DFT results

O diffusion in bulk Mo by RPBE+D4 (remark: the same calculation in r2SCAN missed its lab check; the path in the bulk is nearly flat, and its top is unsure) → interstitial O hop barrier 0.06 eV
diffusion of oxygen along the Σ3 (112)[1-10] symmetrical tilt grain boundary in body-centered cubic tantalum by PBEsol (remark: the same calculation in r2SCAN missed its lab check) → O interstitial migration barrier along [1-10] 1.48 eV, O interstitial migration barrier along [11-1] 1.46 eV
O diffusion along the metastable form of the coincidence interface of Mo(110) with two sheets of graphene, matched at 16:22 surface cells, rotated by 6.2°, graphene strained by -0.1% and -2.6% by RPBE+D4 (remark: the same calculation in r2SCAN missed its lab check; an idealized interface; some host atoms leave their sites in the lowest form; its electronic state is unsure; its dispersion energy is unsure; the clean interface may be only metastable) → O interstitial migration barrier along [-111] 1.58 eV, O interstitial migration barrier along [1-12] 1.58 eV